1. the gas-phase dissociative electron attachment e⁻ + AsH2 → AsH⁻ + H: r2SCAN-D4//ωB97X-D3(BJ) (remark: not checked against measurements) thermochemical threshold energy at 0 K 1.88 eV
2. electron-induced cleavage of a free GaCl3(C2H4) molecule into neutral GaCl3, the C2H4⁺ fragment ion and 2 outgoing electrons: r2SCAN-D4//ωB97X-D3(BJ) (remark: not checked against measurements) thermochemical threshold energy at 0 K 10.65 eV
3. the gas-phase dissociative ionization e⁻ + GaH2(OiPr) → GaH2 + OiPr⁺ (rearranged) + 2 e⁻: ωB97M-V//ωB97X-D3(BJ) (remark: not checked against measurements) thermochemical threshold energy at 0 K 9.59 eV
4. the gas-phase dissociative ionization e⁻ + BH3(PH3) → BH2(PH3) + H⁺ + 2 e⁻: PBE0-D3(BJ)//ωB97X-D3(BJ) (remark: not checked against measurements) thermochemical threshold energy at 0 K 17.39 eV
5. gas-phase dissociative electron attachment e⁻ + MoEtCl → MoEt⁻ + Cl: ωB97M-V//ωB97X-D3(BJ) (remark: not checked against measurements) thermochemical threshold energy at 0 K 3.91 eV
6. gas-phase dissociative ionization e⁻ + Zn(Me-amd)2 → Zn(Me-amd) + Me-amd⁺ (rearranged) + 2 e⁻, Me-amd: N,N'-dimethylacetamidinato: B2GP-PLYP-D3(BJ)//ωB97X-D3(BJ) (remark: not checked against measurements) thermochemical threshold energy at 0 K 11.91 eV
7. ClO⁻ + O dissociation channel of electron attachment to an isolated ClO2 molecule: PBE0-D3(BJ)//ωB97X-D3(BJ) (remark: not checked against measurements) thermochemical threshold energy at 0 K 0.50 eV
8. gas-phase dissociative electron attachment e⁻ + SiMe3Et → SiMe3⁻ + C2H5: CCSD(T)//ωB97X-D3(BJ) (remark: not checked against measurements) thermochemical threshold energy at 0 K 2.86 eV
9. gas-phase dissociative electron attachment e⁻ + InCl2(OEt) → InCl(OEt) + Cl⁻: PBE0-D3(BJ)//ωB97X-D3(BJ) (remark: not checked against measurements) thermochemical threshold energy at 0 K 0.11 eV
10. gas-phase dissociative ionization e⁻ + Sc(OMe)3 → Sc(OMe)2⁺ + OCH3 + 2 e⁻: r2SCAN-D4//ωB97X-D3(BJ) (remark: not checked against measurements) thermochemical threshold energy at 0 K 10.27 eV
11. gas-phase dissociative electron attachment e⁻ + SiMe2(NHtBu) → SiMe2 + NHtBu⁻: B2GP-PLYP-D3(BJ)//ωB97X-D3(BJ) (remark: not checked against measurements) thermochemical threshold energy at 0 K 2.51 eV
12. ionizing collision of an electron with a free VOBr molecule producing VBr + O⁺ + 2e: CCSD(T)//ωB97X-D3(BJ) (remark: not checked against measurements; a large triples correction) thermochemical threshold energy at 0 K 20.28 eV
13. dissociative electron attachment to gas-phase Ti(CF3)Cl3 producing TiCl3⁻ and CF3: B2GP-PLYP-D3(BJ)//ωB97X-D3(BJ) (remark: not checked against measurements) thermochemical threshold energy at 0 K 0.09 eV
14. the gas-phase dissociative ionization e⁻ + SnClI2 → SnClI + I⁺ + 2 e⁻: ωB97M-V//ωB97X-D3(BJ) (remark: not checked against measurements) thermochemical threshold energy at 0 K 11.16 eV
15. gas-phase dissociative ionization e⁻ + PhCF3 → C7H5F2 (SMILES F[C](F)c1ccccc1) + F⁺ + 2 e⁻, parent molecule: trifluoromethylbenzene: PBE0-D3(BJ)//ωB97X-D3(BJ) thermochemical threshold energy at 0 K 22.28 eV
16. ionizing collision of an electron with a free TiFCl molecule producing TiF + Cl⁺ + 2e: CCSD(T)//ωB97X-D3(BJ) (remark: not checked against measurements) thermochemical threshold energy at 0 K 17.98 eV
17. the gas-phase dissociative ionization e⁻ + InH3(NMe3) → InH2(NMe3) + H⁺ + 2 e⁻: ωB97M-V//ωB97X-D3(BJ) (remark: not checked against measurements) thermochemical threshold energy at 0 K 16.67 eV
18. the gas-phase dissociative ionization e⁻ + CFI2 → CFI⁺ + I + 2 e⁻: r2SCAN-D4//ωB97X-D3(BJ) (remark: not checked against measurements) thermochemical threshold energy at 0 K 10.75 eV
19. gas-phase ion-pair dissociation e⁻ + CoF(OH) → Co(OH)⁺ + F⁻ + e⁻: r2SCAN-D4//ωB97X-D3(BJ) (remark: not checked against measurements) thermochemical threshold energy at 0 K 10.19 eV
20. gas-phase dissociative ionization e⁻ + GaMe(NEt2) → GaMe + NEt2⁺ (rearranged) + 2 e⁻: B2GP-PLYP-D3(BJ)//ωB97X-D3(BJ) (remark: not checked against measurements) thermochemical threshold energy at 0 K 6.68 eV
21. EI fragmentation pathway SBr + e⁻ → S⁺ + Br + 2e⁻ (gas phase): PBE0-D3(BJ)//ωB97X-D3(BJ) (remark: not checked against measurements) thermochemical threshold energy at 0 K 13.04 eV
22. the gas-phase dissociative electron attachment e⁻ + ReI3 → ReI2⁻ + I: ωB97M-V//ωB97X-D3(BJ) (remark: not checked against measurements) thermochemical threshold energy at 0 K -0.57 eV
23. gas-phase dissociative ionization e⁻ + AuMe3(PMe3) → AuMe3⁺ + PMe3 + 2 e⁻: r2SCAN-D4//ωB97X-D3(BJ) (remark: not checked against measurements) thermochemical threshold energy at 0 K 9.76 eV
24. gas-phase dissociative ionization e⁻ + InMe2(iPr) → InMe2⁺ + iPr + 2 e⁻: r2SCAN-D4//ωB97X-D3(BJ) (remark: not checked against measurements) thermochemical threshold energy at 0 K 7.85 eV
25. the gas-phase dissociative ionization e⁻ + WO2Me → WO2 + CH3⁺ + 2 e⁻: PBE0-D3(BJ)//ωB97X-D3(BJ) (remark: not checked against measurements) thermochemical threshold energy at 0 K 13.43 eV
26. gas-phase dissociative electron attachment e⁻ + TaEt → Ta + C2H5⁻: PBE0-D3(BJ)//ωB97X-D3(BJ) (remark: not checked against measurements; an atom's spin-orbit lowering may be too small) thermochemical threshold energy at 0 K 2.72 eV
27. gas-phase dissociative electron attachment e⁻ + Hguan → CH3CHNC(N(CH3)2)NHCH(CH3)2 + CH3⁻, parent molecule: N,N'-diisopropyl-N'',N''-dimethylguanidine: PBE0-D3(BJ)//ωB97X-D3(BJ) (remark: not checked against measurements) thermochemical threshold energy at 0 K 3.13 eV
28. the gas-phase dissociative electron attachment e⁻ + HiPr-fmd → CH3CHNCHNHCH(CH3)2 + CH3⁻, parent molecule: N,N'-diisopropylformamidine: ωB97M-V//ωB97X-D3(BJ) (remark: not checked against measurements) thermochemical threshold energy at 0 K 3.21 eV
29. gas-phase dissociative ionization e⁻ + SiH3(CH2Ph) → SiH3 + CH2Ph⁺ + 2 e⁻: B2GP-PLYP-D3(BJ)//ωB97X-D3(BJ) (remark: not checked against measurements) thermochemical threshold energy at 0 K 10.30 eV
30. dissociative attachment of an electron to an isolated Zr(OH) molecule yielding OH⁻ and atomic Zr: ωB97M-V//ωB97X-D3(BJ) (remark: not checked against measurements; an atom's spin-orbit lowering may be too small) thermochemical threshold energy at 0 K 3.48 eV
31. gas-phase dissociative ionization e⁻ + RhCp(chd) → Rh(chd)⁺ + Cp + 2 e⁻, chd: 1,3-cyclohexadiene: PBE0-D3(BJ)//ωB97X-D3(BJ) (remark: not checked against measurements) thermochemical threshold energy at 0 K 10.22 eV
32. gas-phase dissociative ionization e⁻ + BH(NMe2)2 → B(NMe2)2 + H⁺ + 2 e⁻: ωB97M-V//ωB97X-D3(BJ) (remark: not checked against measurements) thermochemical threshold energy at 0 K 18.02 eV